Calculated properties

ZrNbGe (space group #62); DFT (r2SCAN); Nb quadrupolar coupling magnitude: 16.1 MHz; position of the highest-frequency peak in the niobium NQR spectrum: 2.68 MHz; Vzz(Ge): -3.59 ×10²¹ V/m²; Ge quadrupolar asymmetry parameter ηQ: 0.32; Ge quadrupolar coupling magnitude: 17.0 MHz; position of the highest-frequency peak in the germanium NQR spectrum: 2.82 MHz
Tl3RuBr2F6 (space group #12); DFT (r2SCAN); Br quadrupolar coupling magnitude: 84.4 MHz; position of the highest-frequency peak in the bromine NQR spectrum: 42.4 MHz
Mg2Pd2Al (space group #71); DFT (r2SCAN); Pd quadrupolar coupling magnitude: 189 MHz; position of the highest-frequency peak in the palladium NQR spectrum: 56.3 MHz; Vzz(Al): 4.75 ×10²¹ V/m²; Al quadrupolar asymmetry parameter ηQ: 0.62; Al quadrupolar coupling magnitude: 16.8 MHz; position of the highest-frequency peak in the aluminum NQR spectrum: 4.74 MHz
Ca2MnVO6 (space group #11); r2SCAN+U; V quadrupolar coupling magnitude: 7.62 MHz; position of the highest-frequency peak in the vanadium NQR spectrum: 1.62 MHz
Y2MgHfN (space group #123); DFT (r2SCAN); N quadrupolar coupling magnitude: 1.12 MHz; position of the highest-frequency peak in the nitrogen NQR spectrum: 0.839 MHz
Cs3K2AuBi2 (space group R-3m); r2SCAN+rVV10; Bi quadrupolar coupling magnitude: 364 MHz; position of the highest-frequency peak in the bismuth NQR spectrum: 60.7 MHz
HfNb2Mo (space group #71); DFT (r2SCAN); Nb quadrupolar coupling magnitude: 9.06 MHz; position of the highest-frequency peak in the niobium NQR spectrum: 1.50 MHz; Vzz(Mo): -1.80 ×10²¹ V/m²; Mo quadrupolar asymmetry parameter ηQ: 0.93; Mo quadrupolar coupling magnitude: 0.958 MHz; position of the highest-frequency peak in the molybdenum NQR spectrum: 0.256 MHz
VHTe2 (space group #160); r2SCAN+rVV10; H quadrupolar coupling magnitude: 0.028 MHz; position of the highest-frequency peak in the hydrogen NQR spectrum: 0.021 MHz
Sr2AlPaO6 (space group #14); DFT (r2SCAN); Al quadrupolar coupling magnitude: 0.353 MHz; position of the highest-frequency peak in the aluminum NQR spectrum: 0.097 MHz; Vzz(Pa): -7.23 ×10²¹ V/m²; Pa quadrupolar asymmetry parameter ηQ: 0.78
Mg2ScTaO6 (space group #146); DFT (r2SCAN); Ta quadrupolar coupling magnitude: 647 MHz; position of the highest-frequency peak in the tantalum NQR spectrum: 139 MHz
BaSr2Te3 (space group #71); r2SCAN+rVV10; Sr quadrupolar coupling magnitude: 6.59 MHz; position of the highest-frequency peak in the strontium NQR spectrum: 1.08 MHz
MgTi2S4 (space group #12); DFT (r2SCAN); Ti quadrupolar coupling magnitude: 17.0 MHz; position of the highest-frequency peak in the titanium NQR spectrum: 3.64 MHz
LaAuZn2 (space group #63); DFT (r2SCAN); Zn quadrupolar coupling magnitude: 8.04 MHz; position of the highest-frequency peak in the zinc NQR spectrum: 2.36 MHz
SrCa3(CO3)4 (space group #155); DFT (r2SCAN); Ca quadrupolar coupling magnitude: 1.44 MHz; position of the highest-frequency peak in the calcium NQR spectrum: 0.309 MHz
Sr8PdZn2 (space group #12); r2SCAN+rVV10; Zn quadrupolar coupling magnitude: 11.8 MHz; position of the highest-frequency peak in the zinc NQR spectrum: 3.23 MHz
Au4ZnGa (space group #36); DFT (r2SCAN); Ga quadrupolar coupling magnitude: 29.7 MHz; position of the highest-frequency peak in the gallium NQR spectrum: 16.8 MHz
Ta14NbRu (space group #65); DFT (r2SCAN); Ru quadrupolar coupling magnitude: 19.0 MHz; position of the highest-frequency peak in the ruthenium NQR spectrum: 5.35 MHz
RbLiHg2Br6 (space group #1); r2SCAN+rVV10; Li quadrupolar coupling magnitude: 0.066 MHz; position of the highest-frequency peak in the lithium NQR spectrum: 0.034 MHz
C9H12BrNO3S (space group #2); r2SCAN+rVV10; S quadrupolar coupling magnitude: 7.51 MHz; position of the highest-frequency peak in the sulfur NQR spectrum: 3.81 MHz; Vzz(Br): 73.1 ×10²¹ V/m²; Br quadrupolar asymmetry parameter ηQ: 0.04; Br quadrupolar coupling magnitude: 546 MHz; position of the highest-frequency peak in the bromine NQR spectrum: 273 MHz
ZrTiPd2Cu2In2 (space group P-4m2); DFT (r2SCAN); Ti quadrupolar coupling magnitude: 3.92 MHz; position of the highest-frequency peak in the titanium NQR spectrum: 0.841 MHz; Vzz(Pd): 0.50 ×10²¹ V/m²; Pd quadrupolar asymmetry parameter ηQ: 0.52; Pd quadrupolar coupling magnitude: 8.05 MHz; position of the highest-frequency peak in the palladium NQR spectrum: 2.30 MHz
Y3Ni2PdIn3 (space group #189); DFT (r2SCAN); In quadrupolar coupling magnitude: 132 MHz; position of the highest-frequency peak in the indium NQR spectrum: 21.7 MHz
Sc3Mo2Si3 (space group #193); DFT (r2SCAN); Mo quadrupolar coupling magnitude: 3.97 MHz; position of the highest-frequency peak in the molybdenum NQR spectrum: 1.19 MHz; Vzz(Si): 3.37 ×10²¹ V/m²; Si quadrupolar asymmetry parameter ηQ: 0.03
C9H19AlN2 (space group #59); r2SCAN+rVV10; Al quadrupolar coupling magnitude: 16.1 MHz; position of the highest-frequency peak in the aluminum NQR spectrum: 4.56 MHz
Sc3Ni6In2 (space group #229); DFT (r2SCAN); Ni quadrupolar coupling magnitude: 8.97 MHz; position of the highest-frequency peak in the nickel NQR spectrum: 4.78 MHz; Vzz(In): 6.76 ×10²¹ V/m²; In quadrupolar asymmetry parameter ηQ: 0.00; In quadrupolar coupling magnitude: 126 MHz; position of the highest-frequency peak in the indium NQR spectrum: 21.0 MHz
SrCu2Sb2O4Se2 (space group #139); r2SCAN+rVV10; Cu quadrupolar coupling magnitude: 16.2 MHz; position of the highest-frequency peak in the copper NQR spectrum: 8.11 MHz; Vzz(Sb): -19.4 ×10²¹ V/m²; Sb quadrupolar asymmetry parameter ηQ: 0.00; Sb quadrupolar coupling magnitude: 254 MHz; position of the highest-frequency peak in the antimony NQR spectrum: 76.3 MHz
Zr2VCo2 (space group Immm); DFT (r2SCAN); V quadrupolar coupling magnitude: 5.12 MHz; position of the highest-frequency peak in the vanadium NQR spectrum: 1.08 MHz; Vzz(Co): 3.70 ×10²¹ V/m²; Co quadrupolar asymmetry parameter ηQ: 0.17; Co quadrupolar coupling magnitude: 37.6 MHz; position of the highest-frequency peak in the cobalt NQR spectrum: 8.04 MHz
CsInPo2 (space group I4/mcm); r2SCAN+rVV10; In quadrupolar coupling magnitude: 41.5 MHz; position of the highest-frequency peak in the indium NQR spectrum: 6.91 MHz; Vzz(Po): -88.8 ×10²¹ V/m²; Po quadrupolar asymmetry parameter ηQ: 0.35
SrPt2InSn (space group P21/m); DFT (r2SCAN); In quadrupolar coupling magnitude: 20.1 MHz; position of the highest-frequency peak in the indium NQR spectrum: 3.16 MHz; Vzz(Sn): 5.23 ×10²¹ V/m²; Sn quadrupolar asymmetry parameter ηQ: 0.96
GdNi4P2 (space group #136); DFT (r2SCAN); Ni quadrupolar coupling magnitude: 6.81 MHz; position of the highest-frequency peak in the nickel NQR spectrum: 3.42 MHz; Vzz(P): 2.85 ×10²¹ V/m²; P quadrupolar asymmetry parameter ηQ: 0.82
ZnMn(SeO4)2 (space group I-4m2); r2SCAN+U; Mn quadrupolar coupling magnitude: 0.157 MHz; position of the highest-frequency peak in the manganese NQR spectrum: 0.046 MHz
Sc4GaAsTe2 (space group P2/m); DFT (r2SCAN); As quadrupolar coupling magnitude: 4.13 MHz; position of the highest-frequency peak in the arsenic NQR spectrum: 2.06 MHz
ordered Hf1.5Ti0.5Zn (space group #123); DFT (r2SCAN); Zn quadrupolar coupling magnitude: 3.19 MHz; position of the highest-frequency peak in the zinc NQR spectrum: 0.958 MHz